Calculations on a freestanding nanowire (growth direction [100], diameter 1.06 nm) of MoSi2 [I4/mmm, tetragonal] (21 atoms per unit cell, composition Mo7Si14) with r2SCAN (remark: this method missed its lab check on elements' work functions; magnetic here, unlike the bulk, perhaps spuriously) yield a work function of 4.73 eV.
Calculations on a freestanding nanowire (growth direction [110], diameter 1.21 nm) of TiN [Fm-3m, cubic] (36 atoms per unit cell, composition Ti18N18) with PBEsol on rescaled r2SCAN geometries (remark: this method missed its lab check on elements' work functions) yield a work function of 4.03 eV.
With rev-vdW-DF2, we obtain for C adlayer on the mixed Si/Ti-terminated Ti5Si3(0001) surface (supercell area of 1.44 nm²) (remark: the surface itself rearranges; lies above a mixture of thinner and denser layers in rev-vdW-DF2; the program warned about an electronic state) a work function (12.5 per nm²) of 5.09 eV and a mean Bader charge per adsorbate (12.5 per nm²) of -2.05 e.
Calculations on initially bare NiAl(110), after adsorbing 17.3 Cl per nm² (0.92 nm² cell) with RPBE//r2SCAN+rVV10 (remark: a rebuilt layer, which a real surface needn't reach; r2SCAN+rVV10 missed its lab check on level shifts) yield a work function of 6.19 eV and a change in work function from the unmodified surface of 1.57 eV.